We ran Boltzmann equation in r2SCAN+rVV10 on MgIn2GeN4 (I-42m) (temperature: 900) and found that its mean lattice thermal conductivity at 900 K by the Boltzmann equation in r2SCAN is 16.73 W/(m K), its lattice thermal conductivity in its worst direction at 900 K by the Boltzmann equation in r2SCAN is 15.72 W/(m K), its ratio of the best direction's lattice thermal conductivity to the worst's at 900 K by the Boltzmann equation in r2SCAN is 1.10, its mean width of the phonons, as a share of their frequency, at 900 K by the Boltzmann equation in r2SCAN is 1.56 % and its share of the lattice thermal conductivity that is tunnelling between modes at 900 K by the Boltzmann equation in r2SCAN is 1.28 %.
We ran Boltzmann equation in r2SCAN+rVV10 on chalcopyrite BeSiAs2 (temperature: 900) and found that its mean lattice thermal conductivity at 900 K by the Boltzmann equation in r2SCAN is 29.74 W/(m K), its lattice thermal conductivity in its worst direction at 900 K by the Boltzmann equation in r2SCAN is 29.48 W/(m K), its ratio of the best direction's lattice thermal conductivity to the worst's at 900 K by the Boltzmann equation in r2SCAN is 1.03 and its mean width of the phonons, as a share of their frequency, at 900 K by the Boltzmann equation in r2SCAN is 1.21 %.